{"compound": "triclinic SnC2N2Se2", "space_group": "P-1", "system": "at the lattice parameters of SnC2N2S2", "method": "DFT (LDA)", "calculated bandgap [eV]": 2.0}